## Ta$_2$Ir$_5$Si (Cmc2$_1$)
r2SCAN meta-GGA results
theoretical E$_{gap}$: 0.00 eV

## (CO$_2$)$_3$(Cl$_2$) (R$\bar{3}$c)
r2SCAN meta-GGA results
net magnetic moment μ: 0.00 μB/atom

## BaCaPtAs2 (C2/m)
r2SCAN meta-GGA results
volume per atom: 25.9 Å³ per atom

## V3W2C3 (I4/mmm), (114) surface
DFT (PBEsol) results
surface energy: 2.69 J m-2

## Fe$_4$Al$_3$Ge (I4/mmm)
r2SCAN meta-GGA results
mass density: 6.21 g/cm3
energy above the convex hull of competing phases: 97 meV per atom
cohesive energy (E$_{coh}$): 4.27 eV/atom
DOS at E$_F$: 0.51 per eV per atom

## Li$_4$Mn$_4$CN$_2$S (Pnc2)
r2SCAN meta-GGA results
net magnetic moment μ: 0.00 μB/atom

## Na$_9$Ni$_7$Al$_{12}$O$_{36}$ (Amm2)
r2SCAN meta-GGA results
theoretical E$_{gap}$: 0.48 eV

## MoFe (R-3m), double counting: fixed, bands: r2scan, kelvin: 600
r2SCAN+DMFT at 600 K with a fixed double counting results
share of the density of states projected onto magnetic ions at the poorer gap edge in dynamical mean-field theory (0 if there is no gap or a wide band sets it): 0.00 %

## NaIn3 (C2/m)
r2SCAN meta-GGA results
mass density: 5.30 g/cm3
energy above the convex hull of competing phases: -13 meV per atom
cohesive energy (E$_{coh}$): 2.27 eV/atom
DOS at E$_F$: 0.21 per eV per atom

## Co$_3$Pd$_4$ (I4/mmm)
r2SCAN meta-GGA results
volume per atom: 13.3 Å³ per atom

## iron(III) oxide (Fe$_2$O$_3$) (C2/c)
r2SCAN+U results
elastic shear modulus: 68 GPa
Young's modulus (Y): 180 GPa
expt.: Fe2O3 (hematite, R-3c): Young's modulus = 275 GPa; Fe2O3 (trigonal, R-3c): shear modulus = 93 GPa (293 K, polycrystal average from single-crystal data)

## Mn$_2$CuGa (P4/mmm)
r2SCAN meta-GGA results
energy above the convex hull of competing phases: 43 meV per atom
DOS at E$_F$: 0.41 per eV per atom

## CuSnP (P$\bar{3}$m1)
PET-MAD, harmonic, on a structure that the potential relaxed and DFT didn't results
lowest Γ-point optical phonon frequency from a machine-learned potential (negative if imaginary): 6 1/cm
ω$_{max}$(Γ) (MLIP, no LO-TO splitting): 338 1/cm
lowest phonon frequency at cell-doubling wavevectors from a machine-learning potential (negative if imaginary): 3 1/cm
MLIP minimum phonon frequency ω$_{min}$ (negative if imaginary, otherwise 0): 0 1/cm
phonon ω$_{max}$ (MLIP): 339 1/cm
average phonon frequency from a machine-learning interatomic potential: 151 1/cm

## AuNO$_3$ (Cmcm)
r2SCAN meta-GGA results
elastic shear modulus: 6 GPa
Young's modulus (Y): 16 GPa

## Ti$_2$RuO$_6$ (P4$_2$/mnm)
r2SCAN+U results
elastic shear modulus: 105 GPa
Young's modulus (Y): 275 GPa

## Ni2InGaO5 (Pbam)
r2SCAN+U results
theoretical lowest direct bandgap: 2.10 eV

## Ca$_2$Nd$_2$Cu$_3$O$_8$ (I4/mmm), double counting: following, kelvin: 600
PBEsol+DMFT at 600 K, paramagnetic results
remark: 4f moments left out
largest long-lived local moment along one axis in paramagnetic DMFT: 0.50 Bohr magnetons
largest instantaneous local magnetic moment along one axis from DMFT: 0.92 Bohr magnetons

## CoRuO$_2$(BO$_3$) (C222$_1$)
r2SCAN+U results
volume per atom: 9.4 Å³ per atom

## PtHfIrO$_6$ (P2$_1$/c)
r2SCAN meta-GGA results
volume per atom: 11.0 Å³ per atom

## NbFeGe (Pnma), double counting: fixed, bands: pbesol, kelvin: 600
PBEsol+DMFT at 600 K with a fixed double counting results
share of the density of states projected onto magnetic ions at the poorer gap edge in dynamical mean-field theory (0 if there is no gap or a wide band sets it): 0.00 %

## ZnNiRuO4 (Imma), start: r²SCAN
DFT (r2SCAN) results
band gap of the r2SCAN starting point for G0W0: 0.37 eV

## diboron trisulfide (B$_2$S$_3$) (Cm)
HSE06 hybrid DFT results
theoretical E$_{gap}$: 3.45 eV
expt.: B2S3 (phase not stated): band gap = 3.7 eV

## Ta9Ir2Cu (P-3c1), (10-11) surface
r2SCAN meta-GGA results
surface energy: 2.93 J m-2

## FeRuO4 (I41md)
r2SCAN meta-GGA results
elastic shear modulus: 90 GPa
Young's modulus (Y): 233 GPa

## Ta$_2$Au$_2$Ge (P4/n)
r2SCAN meta-GGA results
net magnetic moment μ: 0.00 μB/atom

## Ni$_3$HfO$_5$ (P2$_1$/m)
r2SCAN+U results
formation energy: -2.07 eV/atom

## CaBe$_4$CN$_2$ (Amm2)
r2SCAN meta-GGA results
volume per atom: 8.4 Å³ per atom

## AgCuAl$_2$S$_4$(1 0 1) surface (Pc)
r2SCAN meta-GGA results
surface energy: 0.57 J m-2

## Au$_2$ZrTiO$_5$ (P$\bar{1}$)
r2SCAN+U results
volume per atom: 13.4 Å³ per atom

## Sc$_4$Ni$_2$In$_3$Si (Pmm2)
r2SCAN meta-GGA results
maximum atomic magnetic moment μ$_{max}$: 0.33 Bohr magnetons
magnetic polarization J: 0.00 T
abs(P(E$_F$)): 0.00 %
ferromagnetic stabilization energy relative to the lowest competing magnetic order: -8 meV per magnetic atom

## NaCaBi (P4/nmm)
r2SCAN meta-GGA results
bulk modulus B$_0$: 30 GPa

## SrZr$_2$O$_5$ (P6$_3$)
r2SCAN meta-GGA results
volume per atom: 14.0 Å³ per atom